DFT results

IrCo$_7$Si$_8$ (R3) by DFT-PBEsol -> density of electronic states g(E) within roughly 0.4 eV on either side of the Fermi level 0.431 states/eV per atom
Ca$_4$Zn$_2$Al (R$\bar{3}$m) by PET-MAD-S 1.6 (machine-learned potential) -> lowest optical phonon frequency at Γ (imaginary shown as negative) 85.09 cm⁻¹
Cu$_4$ZrS$_4$ (I$\bar{4}$2m), (001) slab, 21.4 Å thick layer by DFT-r2SCAN -> VBM depth below vacuum 6.0 eV
La3N2S (P-3m1) by DFT-r2SCAN -> density of electronic states g(E) within roughly 0.4 eV on either side of the Fermi level 0.264 states/eV per atom
Ag$_5$SnSe$_6$ (C2/m), (010) slab, 5.8 Å thick layer by DFT-HSE06 (remark: doubtful: it includes the strain energy of another functional's geometry) -> γ$_{surf}$ 0.3 J/m2
GaAl$_2$B$_2$N$_5$ (Imm2), (010) slab, 14.3 Å thick layer by DFT (LDA) -> calculated smallest direct gap 2.188 eV
TaMo$_3$Si$_2$Ge$_6$ (Pm), Ti incorporated on the Mo sublattice (next to 5 Ge and 4 Si), sublattice concentration 1/6 by DFT-r2SCAN -> lattice constant a 6.339 Å, b 3.420 Å, c-axis length 8.677 Å, average distance from the dopant site to its 9 nearest neighbors 2.685 Å, relative change in volume per atom 0.715 %
ZrTi$_2$Ni$_4$Ge$_4$ (Imm2) by DFT-r2SCAN -> density of electronic states g(E) within roughly 0.4 eV on either side of the Fermi level 0.494 states/eV per atom, mixing enthalpy with respect to Immm Zr$_3$Ni$_4$Ge$_4$ and Immm Ti$_3$Ni$_4$Ge$_4$ 13.92 meV atom⁻¹
ZnGaBi (F-43m), neutral Zn vacancy, 24-atom cell by DFT-r2SCAN -> average outward displacement of the defect's nearest neighbors -0.119 Å, maximum change in position of a host atom 0.215 Å
TiMo$_2$TaSi$_4$ (Pmm2), neutral Si vacancy (next to 4 Mo, 6 Si, 1 Ta and 1 Ti), 32-atom supercell, referenced to the pure elements by BLYP (remark: doubtful: it includes the strain energy of another functional's geometry) -> defect formation enthalpy ΔH$_f$ 0.8 eV
RuRhAl$_2$ (Fm$\bar{3}$m), neutral Al-on-Rh antisite, calculated in a cell of 32 atoms by r²SCAN-L (remark: doubtful) -> density of electronic states g(E) within roughly 0.4 eV on either side of the Fermi level 0.242 states/eV per atom
A15 Nb3Sn (Pm-3n), Ge substituting for Sn, 1 in 8 by r²SCAN+rVV10+SOC -> density of electronic states g(E) within roughly 0.4 eV on either side of the Fermi level 1.065 states/eV per atom